{"compound": "monoclinic HfO2", "space_group": "P21/c", "system": "Ag on Hf's site, charge -2, spin 1/2, about C1 symmetry, nucleus: Ag with 4 O at 2.06 to 2.23 Å, part of the defect and with the most spin", "method": "HSE06", "net spin within the atom's Voronoi cell [electrons]": 0.534, "Ns↑ − Ns↓ in the atom's PAW sphere [electrons]": -0.005, "integrated p spin density inside the atomic PAW sphere [electrons]": -0.002, "d-orbital spin population in the atom's PAW sphere [electrons]": 0.549}
{"compound": "4H-SiC", "system": "Ti_Si-P_C, 4H polytype, charge 0, spin 1/2, on the quasi-cubic site of C and the quasi-cubic site of Si, about Cs symmetry, nucleus: Si with 4 C at 1.83 to 1.90 Å, 3.23 Å from the atom with the most spin, mean of 2 alike", "method": "HSE06", "remark": "not fully relaxed", "net spin within the atom's Voronoi cell [electrons]": 0.006, "Ns↑ − Ns↓ in the atom's PAW sphere [electrons]": 0.002, "integrated p spin density inside the atomic PAW sphere [electrons]": 0.002}
{"compound": "c-Si", "system": "Se_Si-N_Si, charge 0, spin 1/2, about C3v symmetry, nucleus: Si with 4 Si at 2.36 Å, 4.45 Å from the atom with the most spin, mean of 3 alike", "method": "HSE06", "remark": "the cell is far too small for this state; sensitive to the k-mesh", "net spin within the atom's Voronoi cell [electrons]": 0.002, "Ns↑ − Ns↓ in the atom's PAW sphere [electrons]": 0.002}
{"compound": "monoclinic ZrO₂", "system": "Si_Zr-Nb_Zr, charge -1, spin 1, about C1 symmetry, nucleus: Si with 4 O at 1.65 to 1.69 Å, part of the defect, 3.6 Å from the atom with the most spin", "method": "HSE06", "net spin within the atom's Voronoi cell [electrons]": 0.008, "Ns↑ − Ns↓ in the atom's PAW sphere [electrons]": 0.002, "integrated p spin density inside the atomic PAW sphere [electrons]": 0.003, "d-orbital spin population in the atom's PAW sphere [electrons]": 0.001}
{"compound": "ordered Hf₀.₅Zr₀.₅O₂", "space_group": "Pc, No. 7", "system": "La_Zr-La_Hf, polar orthorhombic phase, Hf and Zr in alternate (001) planes, charge -1, spin 1/2, about C1 symmetry, nucleus: La with 8 O at 2.22 to 3.00 Å, part of the defect, 6.36 Å from the atom with the most spin", "method": "PBEsol on HSE06 geometries", "remark": "this charge is never the stable one; the defect's images may have set the spin's place", "net spin within the atom's Voronoi cell [electrons]": 0.000}